- trigonal ZrPb₂S₅Se [P3m1, No. 156]: r2SCAN+D3(BJ) calculated smallest valence-to-conduction band gap at the same k-point 0.692 eV
- tetragonal RhCuAl₂ [P4/mmm, No. 123]: optPBE-vdW DOS within ~0.2 eV of EF 0.368 states/eV per atom, average electron speed at the Fermi level 7.001 10⁵ m/s